According to optB88-vdW//rev-vdW-DF2, the elementary step Ta(CH3O)3(NH)(ad) → Ta(CH3O)3(ad) + NH(ad) on ε-TaN(10-11) terminated by N atoms (remark: this method puts whole depositions too far uphill) has a reaction energy with each species adsorbed separately of -0.08 eV.
According to RPBE//r²SCAN+rVV10, the etch step CH3Cl(g) → CH3 (on 3 Mo) + Cl (on 3 Mo) (CH3Cl breaking its C-Cl bond) on adsorbate-free Mo(110) (in-plane supercell area: 1.12 nm2) (remark: not checked against measurements; its electronic state is in doubt) has an activation energy Ea, referenced to the adsorbed state of 0.16 eV, a TS energy relative to separated reactants of 0.15 eV and an activation energy of the reverse reaction of 2.43 eV.
At the r²SCAN+rVV10 level, the reaction O-H* + HfCp(NMe2)3 → O-Hf(C5H5)(NMe2)2* + HNMe2 (HfCp(NMe2)3 = (cyclopentadienyl)tris(dimethylamido)hafnium) at a full inhibitor layer of methanesulfonic acid (bound by MeSO3H + OH* → CH3SO3* + H2O; 4.2 per nm²) on amorphous HfO2 surface bearing 6.7 OH groups per nm² (1.19 nm² periodic slab model) (remark: not checked against measurements; a higher saddle may lie on the way; an unconfirmed saddle; one patch of a glass that a learned potential made) shows a TS energy relative to separated reactants of 1.85 eV, an activation energy Ea referenced to the adsorbed state of 2.62 eV and a shift of the transition-state energy by the inhibitor, inhibited less uninhibited surface, each at its best site of 3.58 eV.
At the r²SCAN+rVV10 level, polar o-Hf0.5Zr0.5O2 with 18.8% of the cations replaced by Ti (relaxed lattice parameters and positions (zero stress), one Hf13Zr13Ti6O64 SQS, no configurational averaging) shows an effective CN of O of 3.2 and an average bond length lav of O of 2.100 angstrom.
At the r²SCAN+rVV10 level, a shorted capacitor of wurtzite AlN (0001) between Pt(111) electrodes (8 cation planes thick, fcc Pt strained to fit the film, abrupt single-domain model) (remark: this method missed its lab check; an electrode reconstructed; includes any change in the interface's bonding) shows a Φn(P away from electrode) − Φn(P toward electrode) of 0.01 eV, an n-type Schottky barrier shift for P away from the electrode relative to P toward it, rescaled to a thick ferroelectric layer of 0.01 eV and an effective screening length λ_eff of 0.000 angstrom.
At the DFT-r2SCAN level, an O atom (neighbours Zn at 1.97 Å (which has 4 O), Zn at 2.05 Å (4 O), Zn at 2.07 Å (4 O), In at 2.18 Å (3 O); 2.74 Å from the defect) at an O vacancy holding one H (charge 0; as H on metal; the missing O was bonded to 1 In and 2 Zn; nearest metals In at 1.7 Å, Zn at 2.2 Å, Zn at 2.5 Å, Zn at 2.6 Å and Zn at 3.1 Å) in a-In-Zn-O (cation ratio In:Zn = 1:5) (remark: a learned potential made the glass; this form is never the stable one in HSE06) shows a s-orbital spin population in the atom's PAW sphere of 0.003 electrons and an on-site p spin magnetisation within the PAW radius of 0.070 electrons.
At the rev-vdW-DF2//r²SCAN+rVV10 level, the reaction [C2H2O2]H* + RuO4 → [C2H2O2]ORuO2(OH)* at a full inhibitor layer of acetic acid (bound by AcOH → C2H3O2* + ½ H2; 7.6 per nm²) on bare ruthenium(0001) (1.57 nm² periodic slab model) (remark: not checked against measurements) shows a ΔE_rxn (separated reactants → adsorbed products) of -0.82 eV.
According to RPBE//r²SCAN+rVV10, the reaction NH3(g) → NH2* + H* (dissociative adsorption; NH2 goes to the Si atom and H to the C atom) at two bonded surface atoms (bare Si and bare C) on 4H-SiC(11-20) that is otherwise covered with H (1.07 nm² simulation cell) (remark: r2SCAN+rVV10 missed its lab check on barriers) has an Ea (relative to the adsorbed state) of 0.48 eV, a transition state energy with respect to the isolated reactants of -0.33 eV and an activation energy of the reverse reaction of 2.32 eV.
At the r²SCAN+rVV10 level, the band of the Si-O stretch of OH bonded to Si (mixed with the motion of the slab's own bonds; 2 modes per cell) at the reacting site after the step Hf-O-H* + SiCl4 → Hf-O-SiCl3* + HCl (earlier: HfCl4 binds at O-H and loses Cl as HCl, then H2O replaces the grafted group's Cl with OH, releasing HCl (three times)) on SiO2(101) (α-cristobalite, 4.9 single silanols/nm²) (slab model with a cell area of 1.6 nm²) (remark: not checked against measurements; the product may have lower forms) shows an IR intensity per cell from the dynamic dipole normal to the surface of 81 km/mol.
According to DFT-HSE06, Ti_Zn-H complex near the a-HfO2/a-InGaZn4O7 interface (at a depth of 2.0 Å in amorphous InGaZn4O7 from interface 1) (remark: one site in one model; an unsure charge correction; not checked against measurements) has a hydrogen binding energy (positive when bound, relative to the free atom) for EF at the top of the valence band of amorphous InGaZn4O7 of 5.40 eV, an Eb(H) at EF = midgap of a-InGaZn4O7 (vs. free H atom, Eb > 0 means bound) of 4.16 eV and a H binding energy with EF at the conduction band edge of a-InGaZn4O7 (free-atom reference, positive = bound) of 2.93 eV.
According to PBEsol + Landauer transport, the C54 TiSi2 (011) twin boundary with W substituting for Si (solute density 0.88 per nm², axis labels chosen so that a < b < c) (remark: the same calculation in r2SCAN missed its lab check on pure metals' clean boundaries; may not be converged) has a solute contribution to the specific grain boundary resistance of 0.253 fΩ m², a RA product of 1.04 fΩ m², a mean electron reflection probability of 38.8 % and a Landauer G/A of 0.3743 ×10¹⁵ S/m².
According to DFT-PBEsol, fcc Ag Σ3 (111)[1-10] symmetric tilt grain boundary (remark: not checked against measurements) has a separation energy of 2.03 J/m².
According to HISS, low-density a-InGaZnO4 (5.24 g/cm³) with interstitial H (mean over samples) (remark: a learned potential made the glass; not checked against measurements) has a (+1/-1) CTL below the CBM (minimum-energy site for each charge, hydridic H only at -1) of -0.34 eV.
At the ωB97M-V//ωB97X-D3(BJ) level, gaseous CFI2 (name: fluorodiiodomethyl radical) shows an I 5p contribution to the orbital occupied by the extra electron at the optimized anion geometry of 44 %, a C 2p contribution to the orbital occupied by the extra electron at the optimized anion geometry of 29 %, a C 2s contribution to the orbital occupied by the extra electron at the optimized anion geometry of 18 %, a F 2p contribution to the orbital occupied by the extra electron at the optimized anion geometry of 6 % and an rms radius of the anion orbital holding the extra electron after geometry relaxation of 2.1 angstrom.
According to LAK on r²SCAN geometries, Ge (Fd-3m) with Si on 0.781% of the Ge sites (3.4×10²⁰ cm⁻³) (periodic array of neutral dopants, at the undoped r2SCAN lattice, no spin-orbit coupling, conduction band edge taken at L) (remark: not checked against measurements) has a ratio of free-carrier concentration in the host bands to dopant concentration of 0.00.
At the HSE06 on r²SCAN geometries level, an O atom (bonded to 4 In; 3.74 Å from the defect) at an O vacancy (charge 0; the missing O was bonded to 3 In; nearest metals In at 1.4 Å, In at 2.1 Å, In at 2.4 Å, In at 3.3 Å and In at 3.3 Å) in a-In-Zn-O (cation ratio In:Zn = 2:1) (remark: such values missed their lab check; a learned potential made the glass) shows a nuclear quadrupole coupling constant C_Q of ¹⁷O of -2.04 MHz.